| Crystal | Space group | System | lab value | Theory | Remark | Result |
|---|---|---|---|---|---|---|
| Mn₃Ga₄(31-1) slab | C2/m | - | - | r2SCAN | - | work function 4.33 eV |
| Sc₃Te(010) slab | Cmcm | - | - | BEEF-vdW, on RPBE's structures | - | ΔE_ads of O* (DFT, BEEF-vdW) -4.19 eV |
| (NO2)8Pd(AsF6)7F6 | P-1 | - | - | r2SCAN+rVV10 | - | ρ 3.30 g/cm^3; signed distance to the hull of all other phases (positive above) 1 meV/atom; cohesive energy 3.51 eV/atom |
| Sr₃Ni₂Ga₉ | Immm | - | - | r2SCAN+rVV10 | - | ρ 6.13 g/cm^3; signed distance to the hull of all other phases (positive above) 109 meV/atom; cohesive energy 3.50 eV/atom; DOS at the Fermi level 0.43 per eV per atom |
| CsLaZnTe₃ | Cmcm | start: r²SCAN | band gap 2.12 eV (orthorhombic, approximate) | GW (G₀W₀@r2SCAN) | - | calculated bandgap energy 2.71 eV |
| Cu₂HgGeTeSe₃(110) slab | Cm | - | - | r2SCAN+rVV10 | - | surface energy σ 0.50 J m-2 |
| TaNb₂B₄ | Immm | H interstitial | - | r2SCAN | - | binding energy (BE) of one additional H atom -0.86 eV; volume change on inserting one H atom 2.3 Å^3; Δμ_tot of the cell upon incorporation of a single H atom 0.00 μ_B |
| PdTl₂As(0001) slab | R3m | - | - | r2SCAN | on the first side of (0001), O next to Tl, H to As | r2SCAN E_act for H₂O_ads dissociation 1.21 eV; activation barrier Ea for dissociative adsorption of H₂O(g) calculated with the r2SCAN functional 1.09 eV; r2SCAN energy of H₂O fragments coadsorbed on neighboring sites 0.83 eV; ETS for H₂O dissociation in r2SCAN 1.092 eV |
| CdInCrS₄ | Imma | - | - | HSE06 | - | calculated bandgap energy 2.40 eV |
| scheelite-type PbWO₄(001) slab | I4₁/a | - | - | r2SCAN | - | surface energy σ 0.35 J m-2 |
| Er₂SbSe | Pmmn | - | - | r2SCAN | - | E_form -1.64 eV/atom |
| La₂₄ScTi₇O₄₈ | Cm | - | - | r2SCAN+U | - | E_form -3.62 eV/atom |